With PBEsol, we obtain for Ni transport along the coincidence interface of Cu(111) with β-Si3N4(0001) (matched at 9:1 surface cells, rotated by 0°, Si3N4 strained by -0.3% and -0.3%) (remark: the same calculation in r2SCAN missed its lab check; an idealized interface) a diffusion barrier of the Ni_CuV_Cu pair along [-101] of 1.35 eV, a diffusion barrier of the Ni_CuV_Cu pair along [1-21] of 1.35 eV, an Em(Ni_i) along [-101], interstitial or interstitialcy of 2.36 eV and an Em(Ni_i) along [1-21], interstitial or interstitialcy of 2.36 eV.